Relaxed structures from a DFT study of the gas-phase ligand exchange GeH(CH2CH3)3 + Zn(C2H5)2 → Ge(CH2CH3)4 + ZnH(C2H5)

They can include metastable forms and fragments. Learned potentials proposed many of the starting structures.

A free molecule (8 C, 1 Ge and 20 H atoms, singlet), relaxed in ωB97X-D3(BJ):
29
pbc="F F F"
C 2.427 1.371 0.872
H 2.027 1.416 1.899
H 2.985 0.424 0.785
H 3.155 2.192 0.767
C 1.305 1.455 -0.167
H 1.72 1.43 -1.189
H 0.768 2.414 -0.082
Ge 0 0.001 0.001
C 0.903 -1.722 -0.237
H 0.162 -2.525 -0.08
H 1.649 -1.836 0.568
C 1.566 -1.863 -1.61
H 2.324 -1.079 -1.773
H 2.071 -2.836 -1.731
H 0.828 -1.773 -2.424
C -1.384 0.211 -1.371
H -1.85 1.202 -1.243
H -0.892 0.232 -2.358
C -2.443 -0.893 -1.32
H -1.993 -1.889 -1.469
H -2.957 -0.914 -0.345
H -3.217 -0.765 -2.095
C -0.823 0.063 1.78
H -1.517 -0.79 1.869
H -0.034 -0.109 2.531
C -1.551 1.382 2.054
H -2.357 1.556 1.322
H -0.864 2.241 1.988
H -2.009 1.404 3.057
